Simulation summary

Ca6ZrO8 [Fm-3m, #225] by r2SCAN+rVV10 -> rigidity modulus 75 GPa, Young modulus 184 GPa
Cu3SiO4 [I-42m, #121] by DFT (r2SCAN) -> r²SCAN bandgap before the G₀W₀ correction 0.11 eV